{"compound": "Fe2CoNi(100)", "space_group": "I-4m2", "system": "5.3 Å thick", "method": "PBE", "work function [eV]": 4.47}
{"compound": "Hf2ZrCN2(110)", "space_group": "I4mm", "system": "9.1 Å thick", "method": "PBEsol", "work function [eV]": 2.61}